First-principles data

wurtzite GaN, manganese–silicon complex (Mn_Ga–Si_Ga), charge 0, spin 5/2, about Cs symmetry, nucleus: Ga with 4 N at 1.91 to 1.96 Å, 3.2 Å from the atom with the most spin, mean of 2 alike | DD-PBE0 on HSE06 geometries | ⁶⁹Ga quadrupole coupling constant: -10.6 MHz | integrated spin magnetization in the atom's Voronoi volume: 0.010 electrons
monoclinic Ga2O3, calcium–indium complex (Ca_Ga–In_Ga), charge 0, spin 1/2, on the Ga site with 6 O at a mean 2.00 Å and the Ga site with 6 O at a mean 2.00 Å, about C1 symmetry, nucleus: Ga with 4 O at 1.81 to 1.90 Å, 1.9 Å from the atom with the most spin | r2SCAN on HSE06 geometries | ⁶⁹Ga quadrupole coupling constant: 31.8 MHz | integrated spin magnetization in the atom's Voronoi volume: -0.006 electrons